Computed values

CeMgInCl₆ (P-31c, No. 163)
functional: r2SCAN+U shifted to the HSE06 gap
static index of refraction (electronic only): 1.68
high-frequency dielectric constant: 2.83
real part of the complex refractive index at 589 nm: 1.71
double refraction at long wavelengths: 0.014
birefringence value (Δn) at λ = 589 nm: 0.014
constringence: 41

KAlVBr₆ (P-31c, No. 163)
functional: r2SCAN+U+rVV10 shifted to the HSE06 gap
static index of refraction (electronic only): 1.83
high-frequency dielectric constant: 3.33
real part of the complex refractive index at 589 nm: 1.87
double refraction at long wavelengths: 0.041
birefringence value (Δn) at λ = 589 nm: 0.050
constringence: 29

Ba₂YCr₂F₁₁ (P3₂, No. 145)
functional: r2SCAN+U shifted to the HSE06 gap
static index of refraction (electronic only): 1.54
high-frequency dielectric constant: 2.37
real part of the complex refractive index at 589 nm: 1.55
double refraction at long wavelengths: 0.007
birefringence value (Δn) at λ = 589 nm: 0.007
constringence: 76

MgSnO₃ (Pnma, No. 62)
functional: r2SCAN shifted to the HSE06 gap
static index of refraction (electronic only): 1.88
high-frequency dielectric constant: 3.54
real part of the complex refractive index at 589 nm: 1.92
double refraction at long wavelengths: 0.003
birefringence value (Δn) at λ = 589 nm: 0.005
constringence: 37

Cs2KZrCl6 (Fm-3m)
functional: r2SCAN+rVV10 shifted to the HSE06 gap
static index of refraction (electronic only): 1.73
high-frequency dielectric constant: 3.00
real part of the complex refractive index at 589 nm: 1.60
absorption threshold for vertical transitions at α = 1 μm⁻¹: 1.66 eV
theoretical absorption edge offset above Eg: 0.18 eV
absorption threshold for vertical transitions at α = 10 μm⁻¹: 1.66 eV

K₂TiP₂ (Ibam, No. 72)
functional: r2SCAN+rVV10 shifted to the HSE06 gap
static index of refraction (electronic only): 2.69
high-frequency dielectric constant: 7.26
real part of the complex refractive index at 589 nm: 2.44
double refraction at long wavelengths: 1.084
birefringence value (Δn) at λ = 589 nm: 1.104
absorption threshold for vertical transitions at α = 1 μm⁻¹: 1.23 eV

Rb₂CoCl₅ (P2/m, No. 10)
functional: r2SCAN+U+rVV10 shifted to the HSE06 gap
static index of refraction (electronic only): 1.89
high-frequency dielectric constant: 3.56
real part of the complex refractive index at 589 nm: 2.32
double refraction at long wavelengths: 0.246
birefringence value (Δn) at λ = 589 nm: 0.784
absorption threshold for vertical transitions at α = 1 μm⁻¹: 1.72 eV

CsTlAg₂Br₄ (I222, No. 23)
functional: r2SCAN+rVV10 shifted to the HSE06 gap
static index of refraction (electronic only): 1.98
high-frequency dielectric constant: 3.94
real part of the complex refractive index at 589 nm: 2.06
double refraction at long wavelengths: 0.093
birefringence value (Δn) at λ = 589 nm: 0.099
constringence: 18

Tl5AtF8 (I-4)
functional: r2SCAN shifted to the HSE06 gap+SOC
static index of refraction (electronic only): 1.93
high-frequency dielectric constant: 3.74
real part of the complex refractive index at 589 nm: 2.01
double refraction at long wavelengths: 0.078
birefringence value (Δn) at λ = 589 nm: 0.088
constringence: 17

C₃H₅N₇O₂ (Cc, No. 9)
functional: r2SCAN+rVV10 shifted to the HSE06 gap
static index of refraction (electronic only): 1.76
high-frequency dielectric constant: 3.09
real part of the complex refractive index at 589 nm: 1.80
double refraction at long wavelengths: 0.435
birefringence value (Δn) at λ = 589 nm: 0.475
constringence: 27

CsRb₂KAu₄ (R-3m, No. 166)
functional: r2SCAN shifted to the HSE06 gap+SOC
static index of refraction (electronic only): 2.61
high-frequency dielectric constant: 6.79
real part of the complex refractive index at 589 nm: 3.31
double refraction at long wavelengths: 0.007
birefringence value (Δn) at λ = 589 nm: 0.023
absorption threshold for vertical transitions at α = 1 μm⁻¹: 1.49 eV

quadruple perovskite DyCu₃Fe₄O₁₂
functional: r2SCAN+U shifted to the HSE06 gap
remark: 4f levels left out
static index of refraction (electronic only): 2.83
high-frequency dielectric constant: 8.03
real part of the complex refractive index at 589 nm: 4.08
absorption threshold for vertical transitions at α = 1 μm⁻¹: 2.06 eV
theoretical absorption edge offset above Eg: 0.00 eV
absorption threshold for vertical transitions at α = 10 μm⁻¹: 2.19 eV

Cs2Rb2P2O7 (C2/m)
functional: r2SCAN shifted to the HSE06 gap
static index of refraction (electronic only): 1.60
high-frequency dielectric constant: 2.55
real part of the complex refractive index at 589 nm: 1.61
double refraction at long wavelengths: 0.007
birefringence value (Δn) at λ = 589 nm: 0.008
constringence: 70

LiCrGeS₃ (P2₁/m, No. 11)
functional: r2SCAN+rVV10 shifted to the HSE06 gap
static index of refraction (electronic only): 2.94
high-frequency dielectric constant: 8.65
real part of the complex refractive index at 589 nm: 3.24
double refraction at long wavelengths: 0.369
birefringence value (Δn) at λ = 589 nm: 0.872
absorption threshold for vertical transitions at α = 1 μm⁻¹: 1.79 eV

C10H16B2Cl6P2 (Cmc21)
functional: r2SCAN+rVV10 shifted to the HSE06 gap
static index of refraction (electronic only): 1.71
high-frequency dielectric constant: 2.91
real part of the complex refractive index at 589 nm: 1.73
double refraction at long wavelengths: 0.051
birefringence value (Δn) at λ = 589 nm: 0.057
constringence: 35

H₃PO₄ (P2₁/c, No. 14)
functional: r2SCAN+rVV10 shifted to the HSE06 gap
static index of refraction (electronic only): 1.52
high-frequency dielectric constant: 2.30
real part of the complex refractive index at 589 nm: 1.52
double refraction at long wavelengths: 0.029
birefringence value (Δn) at λ = 589 nm: 0.029
constringence: 93
experiment: refractive index 1.455 (at 589 nm, least principal value)

RbYGeS₃ (P2₁/m, No. 11)
functional: r2SCAN+rVV10 shifted to the HSE06 gap
static index of refraction (electronic only): 2.43
high-frequency dielectric constant: 5.93
real part of the complex refractive index at 589 nm: 2.71
double refraction at long wavelengths: 0.432
birefringence value (Δn) at λ = 589 nm: 0.847
absorption threshold for vertical transitions at α = 1 μm⁻¹: 1.88 eV

BaSrNF (R3m, No. 160)
functional: r2SCAN shifted to the HSE06 gap
static index of refraction (electronic only): 2.19
high-frequency dielectric constant: 4.79
real part of the complex refractive index at 589 nm: 2.34
double refraction at long wavelengths: 0.091
birefringence value (Δn) at λ = 589 nm: 0.131
constringence: 9.2

Na₃CaEu₂BiSb₂ (Amm2, No. 38)
functional: r2SCAN+rVV10 shifted to the HSE06 gap
static index of refraction (electronic only): 3.00
high-frequency dielectric constant: 8.98
real part of the complex refractive index at 589 nm: 3.11
double refraction at long wavelengths: 0.263
birefringence value (Δn) at λ = 589 nm: 0.298
absorption threshold for vertical transitions at α = 1 μm⁻¹: 1.14 eV

Ni(OH)Cl (R3m, No. 160)
functional: r2SCAN+U+rVV10 shifted to the HSE06 gap
static index of refraction (electronic only): 1.86
high-frequency dielectric constant: 3.46
real part of the complex refractive index at 589 nm: 1.89
double refraction at long wavelengths: 0.011
birefringence value (Δn) at λ = 589 nm: 0.014
constringence: 39

CsCdAsS₃ (P2₁/c, No. 14)
functional: r2SCAN+rVV10 shifted to the HSE06 gap
static index of refraction (electronic only): 2.18
high-frequency dielectric constant: 4.75
real part of the complex refractive index at 589 nm: 2.29
double refraction at long wavelengths: 0.163
birefringence value (Δn) at λ = 589 nm: 0.201
constringence: 15

GaF₃ (R-3c, No. 167)
functional: r2SCAN shifted to the HSE06 gap
static index of refraction (electronic only): 1.46
high-frequency dielectric constant: 2.12
real part of the complex refractive index at 589 nm: 1.46
double refraction at long wavelengths: 0.000
birefringence value (Δn) at λ = 589 nm: 0.001
constringence: 100
experiment: refractive index 1.457 (at 589 nm, only one index listed)

Tutton salt Tl₂Zn(SeO₄)₂·6H₂O
functional: r2SCAN shifted to the HSE06 gap
static index of refraction (electronic only): 1.69
high-frequency dielectric constant: 2.86
real part of the complex refractive index at 589 nm: 1.72
double refraction at long wavelengths: 0.008
birefringence value (Δn) at λ = 589 nm: 0.008
constringence: 39
experiment: refractive index 1.6615 (at 589 nm, greatest principal value), size of the birefringence 0.0201 (monoclinic Tutton's salt, single crystal, at 589 nm)

RaPtCm₂O₅ (P4/mbm, No. 127)
functional: r2SCAN shifted to the HSE06 gap
static index of refraction (electronic only): 2.29
high-frequency dielectric constant: 5.26
real part of the complex refractive index at 589 nm: 2.37
double refraction at long wavelengths: 0.042
birefringence value (Δn) at λ = 589 nm: 0.053
constringence: 25